## AgSbS2 (space group #166)
PET-MAD-S 1.6 (machine-learned potential) results
energy of formation: -0.22 eV per atom
observed: AgSbS2 (phase not stated): formation enthalpy = -103 kJ/mol, or -0.267 eV/atom (298 K, EMF)

## ordered ZnS0.8Se0.2 (space group #160)
WC results
remark: doubtful: it includes the strain energy of another functional's geometry
energy of formation: -0.77 eV per atom

## ordered Ta0.5Nb0.5Ru3 (space group #123)
DFT (PBE) results
remark: doubtful: it includes the strain energy of another functional's geometry
energy of formation: -0.10 eV per atom

## ZrWSiN (space group #160)
WC results
energy of formation: -0.65 eV per atom